Calculated properties

Q: What does r2SCAN give for polar orthorhombic (Pca21) Hf0.5Zr0.5O2 with Al on 3.12% of the cation sites and F on 1.56% of the anion sites (stress-free, one quasi-random Zr16Hf15AlO63F cell, single domain, axis 1 the long one and 3 along the polarization as counted from fluorite) (remark: not checked against measurements)?
A: The second-order elastic constant C44 is 88 GPa, the second-order elastic constant C55 is 81 GPa and the second-order elastic constant C66 is 119 GPa.

Task: estimate the LDA result for La,Y-codoped polar orthorhombic (Pca2_1) ZrO2 with La on 3.12% and Y on 3.12% of the cation sites and compensating vacancies on 1.56% of the O sites (fully relaxed, one Zr30LaYO63 special quasirandom structure (SQS), single-domain, x_1 along the long axis and x_3 along P, with P referenced to fluorite) (remark: not checked against measurements).
Answer: second-order elastic constant C44 82 GPa, second-order elastic constant C55 84 GPa and second-order elastic constant C66 115 GPa

Q: What does r2SCAN give for polar orthorhombic HfO2 (space group Pca2_1) with 6.25% of the cations replaced by Lu and 6.25% by Nb (fully relaxed, one Hf28Lu2Nb2O64 special quasirandom structure (SQS), single-domain, x_1 along the long axis and x_3 along P, with P referenced to fluorite) (remark: not checked against measurements)?
A: The second-order elastic constant C44 is 93 GPa, the second-order elastic constant C55 is 89 GPa and the second-order elastic constant C66 is 132 GPa.

Task: estimate the r2SCAN result for Pca2₁ Hf0.5Zr0.5O2 with 6.25% Sb on cation sites, compensated by vacancies on 1.56% of O sites (fully relaxed, one Hf15Zr15Sb2O63 special quasirandom structure (SQS), single-domain, x_1 along the long axis and x_3 along P, with P referenced to fluorite) (remark: not checked against measurements).
Answer: second-order elastic constant C44 87 GPa, second-order elastic constant C55 81 GPa and second-order elastic constant C66 114 GPa